formula	symmetry	system	method	remark	mean density of states in a window of roughly ±0.4 eV centred on EF [states/eV per atom]
Ta2Mo2S5Se3	No. 6	biaxially strained by +0.5% in the (001) plane	DFT-PBE	doubtful	0.452